[DD-r2SCAN] zirconium silicate in I4_1/amd, vacant oxygen site (Va(O)), total magnetic moment 1 μB for q = -1 and 0 μB for q = -2, metastable configuration at q = -1 (remark: the spin is unsure; a lower electronic state was found; such values missed their lab check): vertical photoionization energy (electron release from charge -2) = 1.97 eV, vertical emission energy if radiative (hole capture at charge -2) = 5.71 eV
[binary-encounter-Bethe (BEB) theory on G0W0 levels//ωB97X-D3(BJ)] gaseous RhF(OH), name: fluoro(hydroxo)rhodium (remark: not checked against measurements): total electron-impact ionization cross section at 100 eV = 9.07 Å², total electron-impact ionization cross section at 200 eV = 7.85 Å², total electron-impact ionization cross section at 500 eV = 4.97 Å², total electron-impact ionization cross section at 1000 eV = 3.11 Å²